DFT results

TaMo in Pm-3m, cubic by r2SCAN => density of states within about 0.2 eV of the Fermi energy 0.645 states/eV per atom, average v_F 7.433 10⁵ m/s
CoPd3Fe2 in Amm2, orthorhombic by WC => density of states within about 0.2 eV of the Fermi energy 0.985 states/eV per atom, spin polarisation near the Fermi level -71.64 %, largest local spin magnetic moment μ_spin 2.875 μB
WMo5 in P2/m, monoclinic by rSCAN => density of states within about 0.2 eV of the Fermi energy 0.539 states/eV per atom
Ag3In3Bi2 in Pm, -2% biaxial strain in the (001) plane by PBEsol => density of states within about 0.2 eV of the Fermi energy 0.385 states/eV per atom, E_strained − E_unstrained 1.535 meV atom⁻¹, mean in-plane stress σ_∥ (positive = tensile) -0.549 GPa
HfSTe, two-dimensional structure, -1.2% in-plane biaxial strain by PBE => density of states within about 0.2 eV of the Fermi energy 0.279 states/eV per atom, E_strained − E_unstrained 3.329 meV atom⁻¹, mean in-plane stress (σ_xx + σ_yy)/2 (negative in compression) -0.918 N/m
SrRuO3 in I4/mcm by LDA => density of states within about 0.2 eV of the Fermi energy 0.677 states/eV per atom, spin polarisation near the Fermi level -14.94 %, largest local spin magnetic moment μ_spin 0.975 μB; vs measured: SrRuO3 (perovskite, Pnma): ordered moment = 1.4 μB (for Ru, neutron diffraction)
ZrPdSi2 in P4/mmm, on the lattice of ZrNiSi2 by PBE => density of states within about 0.2 eV of the Fermi energy 0.409 states/eV per atom, average v_F 5.537 10⁵ m/s
Pd2CoNi in P-6m2, hexagonal, at the lattice parameters of Fe2CoNi by PBEsol (remark: doubtful) => density of states within about 0.2 eV of the Fermi energy 1.095 states/eV per atom, spin polarisation near the Fermi level -65.94 %
Pt5TlSi in P4/mmm, tetragonal, ε_biax = +2.25% in the (001) plane by AM05 => density of states within about 0.2 eV of the Fermi energy 0.565 states/eV per atom
AuCu in Pm-3m by PBE+D3(BJ) => density of states within about 0.2 eV of the Fermi energy 0.322 states/eV per atom
PtMoSe2Te2 in P3m1, trigonal by PBE => density of states within about 0.2 eV of the Fermi energy 0.467 states/eV per atom
WReS2Se2 in P-6m2, hexagonal, ε_biax = +1.6% in the (11-20) plane by r2SCAN+rVV10 => density of states within about 0.2 eV of the Fermi energy 0.398 states/eV per atom
VGa3 in Pm-3n by rSCAN (remark: not the ground state) => density of states within about 0.2 eV of the Fermi energy 0.549 states/eV per atom, spin polarisation near the Fermi level 15.00 %, largest local spin magnetic moment μ_spin 2.466 μB
SnGe in P3m1, trigonal, uniaxial strain ε = -3.6% along [0001] by r2SCAN+SOC => density of states within about 0.2 eV of the Fermi energy 0.082 states/eV per atom
Hf2Ti3SiCN3 in Imm2 by r2SCAN => density of states within about 0.2 eV of the Fermi energy 0.396 states/eV per atom
Hf4CN3 in Pm-3m, cubic, ε_biax = -0.5% in the (001) plane by LDA => density of states within about 0.2 eV of the Fermi energy 0.269 states/eV per atom